DFT-r2SCAN run on GdCu6 (Pnma) finished: nearest-neighbour spacing d(Cu–Cu) = 2.42 Å, dNN(Gd–Cu) = 2.84 Å
r2SCAN+rVV10 run on Tl3NpSn2Te6 (C2/m) finished: dNN(Np–Te) = 3.05 Å, dNN(Sn–Te) = 3.11 Å, dNN(Tl–Te) = 3.38 Å
DFT-r2SCAN run on FeCuZn (I4mm) finished: dNN(Fe–Cu) = 2.57 Å, dNN(Cu–Zn) = 2.58 Å
r2SCAN+rVV10 run on YAuTe2 (Cm) finished: dNN(Au–Te) = 2.73 Å, dNN(Y–Au) = 2.99 Å, dNN(Y–Te) = 2.99 Å
DFT-r2SCAN run on Ag4Zn2Ga5 (C2/m) finished: nearest-neighbour spacing d(Ga–Ga) = 2.71 Å, dNN(Ag–Zn) = 2.73 Å, dNN(Zn–Ga) = 2.73 Å, dNN(Ag–Ga) = 2.76 Å
r2SCAN+rVV10 run on TlInPaCl6 (P-31c) finished: dNN(Pa–Cl) = 2.65 Å, dNN(In–Cl) = 3.15 Å, dNN(Tl–Cl) = 3.17 Å
DFT-r2SCAN run on ScRhBi (F-43m) finished: dNN(Rh–Bi) = 2.78 Å, dNN(Sc–Rh) = 2.78 Å
DFT-r2SCAN run on Rb2BiMoO4(PO4) (Ibca) finished: dNN(P–O) = 1.54 Å, dNN(Mo–O) = 1.76 Å, dNN(Bi–O) = 2.37 Å, dNN(Rb–O) = 2.84 Å
DFT-r2SCAN run on Ta2Co3Ga (P6_3/mmc) finished: nearest-neighbour spacing d(Co–Co) = 2.32 Å, dNN(Co–Ga) = 2.48 Å, dNN(Ta–Co) = 2.82 Å
DFT-r2SCAN run on Y5IrCu4 (P4/mmm) finished: dNN(Y–Ir) = 2.96 Å, dNN(Y–Cu) = 2.99 Å
DFT-r2SCAN run on RbCr3Se3 (P6_3/m) finished: dNN(Cr–Se) = 2.54 Å, dNN(Rb–Se) = 3.61 Å
DFT-r2SCAN run on Mg4Pt2GaAl (P-6m2) finished: dNN(Pt–Al) = 2.51 Å, dNN(Pt–Ga) = 2.51 Å, dNN(Mg–Pt) = 2.86 Å
DFT-r2SCAN run on Fr2NbF6 (C2/m) finished: dNN(Nb–F) = 1.95 Å, dNN(Fr–F) = 3.21 Å
r2SCAN+rVV10 run on C10H8N8Pt (C2/c) finished: dNN(C–H) = 1.08 Å, nearest-neighbour spacing d(N–N) = 1.15 Å, dNN(C–N) = 1.34 Å, dNN(Pt–N) = 2.00 Å
DFT-r2SCAN run on SrMg2Pd2 (I4/mmm) finished: dNN(Mg–Pd) = 2.70 Å, dNN(Sr–Pd) = 3.33 Å
DFT-r2SCAN run on La5NiGe2 (Pbam) finished: dNN(La–Ni) = 2.79 Å, dNN(La–Ge) = 3.16 Å
DFT-r2SCAN run on Mg3IrAl3Ge2 (P-62m) finished: dNN(Ir–Al) = 2.56 Å, dNN(Al–Ge) = 2.62 Å, dNN(Mg–Ir) = 2.70 Å
r2SCAN+rVV10 run on TlTcHBr6 (P1) finished: dNN(H–Br) = 1.63 Å, dNN(Tc–Br) = 2.49 Å, dNN(Tl–Br) = 3.16 Å
r2SCAN+U+rVV10 run on MnNbCl6 (C2/c) finished: dNN(Nb–Cl) = 2.39 Å, dNN(Mn–Cl) = 2.48 Å
DFT-r2SCAN run on Zr4AgN2 (Cmcm) finished: dNN(Zr–N) = 2.25 Å, dNN(Zr–Ag) = 2.78 Å
DFT-r2SCAN run on Fr2TlLuF6 (Fm-3m) finished: dNN(Lu–F) = 2.13 Å, dNN(Tl–F) = 2.68 Å, dNN(Fr–F) = 3.42 Å
r2SCAN+rVV10 run on Ag4CuCl5 (R3m) finished: dNN(Cu–Cl) = 2.25 Å, dNN(Ag–Cl) = 2.47 Å
DFT-r2SCAN run on La4Rh3Ga16 (P4/mmm) finished: dNN(Rh–Ga) = 2.55 Å, nearest-neighbour spacing d(Ga–Ga) = 2.61 Å, dNN(La–Ga) = 3.11 Å
DFT-r2SCAN run on Pd8PtSb2 (C2/m) finished: dNN(Pd–Sb) = 2.62 Å, dNN(Pd–Pt) = 2.73 Å